[HSE06] BaAgCuSiSe4 [Cc], temperature: 300: c-axis lattice thermal conductivity at room temperature from the Boltzmann transport equation with HSE06 = 0.64 W/(m·K)
[HSE06] Al4Ge3O12 [C2/m], temperature: 300: c-axis lattice thermal conductivity at room temperature from the Boltzmann transport equation with HSE06 = 16.97 W/(m·K)